First-principles data

NiPdGa (space group P4/nmm)
functional: DFT-r2SCAN
imaginary part of the dielectric constant due to interband transitions at 0.5 eV: 43
imaginary part of the dielectric constant due to interband transitions at 0.75 eV: 32
imaginary part of the dielectric constant due to interband transitions at 1 eV: 19
imaginary part of the dielectric constant due to interband transitions at 1.25 eV: 14
imaginary part of the dielectric constant due to interband transitions at 1.5 eV: 13
imaginary part of the dielectric constant due to interband transitions at 2 eV: 17

TiIrAl (space group P-62m)
functional: DFT-r2SCAN
imaginary part of the dielectric constant due to interband transitions at 3 eV: 16
imaginary part of the dielectric constant due to interband transitions at 5 eV: 12

IrCo2Pa (space group P4/mmm)
functional: DFT-r2SCAN
imaginary part of the dielectric constant due to interband transitions at 3 eV: 27
imaginary part of the dielectric constant due to interband transitions at 5 eV: 17

InPd2Ho2 (space group P4/mbm)
functional: DFT-r2SCAN
imaginary part of the dielectric constant due to interband transitions at 3 eV: 11
imaginary part of the dielectric constant due to interband transitions at 5 eV: 5.9